- monoclinic Cd1 Mg5 O6 (space group C2/m, no. 12): DFT (r2SCAN) ν of the strongest IR band 317 cm^-1, highest infrared intensity among the vibrational modes 1455 km/mol, total integrated IR intensity 7337 km/mol, highest polar longitudinal optical phonon frequency 684 cm^-1
- cubic Ca6 O8 Ti1 (space group Fm-3m, no. 225): DFT (r2SCAN) F_vib including zero-point energy at 50 K 60 meV atom⁻¹, F_vib including zero-point energy at 100 K 59 meV atom⁻¹, F_vib including zero-point energy at 200 K 51 meV atom⁻¹, F_vib including zero-point energy at 298 K 36 meV atom⁻¹, F_vib including zero-point energy at 600 K -49 meV atom⁻¹, F_vib including zero-point energy at 1000 K -218 meV atom⁻¹
- rhombohedral Bi2 S1 Se2 (space group R-3m, no. 166): r2SCAN+rVV10 dω_max/dP 0.8 cm-1/GPa, mode Grüneisen parameter γ(ω_max) 0.12, lowest mode gamma of vibrations at 50 cm-1 or higher 0.12, B0 31 GPa
- monoclinic Co1 Nd2 O6 Pt1 (space group P2_1/c, no. 14), at T = 300 K: r2SCAN+U lattice thermal conductivity along the a axis 5.5 W m⁻¹ K⁻¹, LTC along the b-axis 5.1 W m⁻¹ K⁻¹, κL along c 6.2 W m⁻¹ K⁻¹